Calculated properties

crystal, symmetry, theory, largest local d moment surviving at long times in the paramagnet [μ_B], largest instantaneous d-shell magnetic moment [μ_B]
Mn3N2, P4/mmm, PBEsol+DMFT, 2.834, 3.207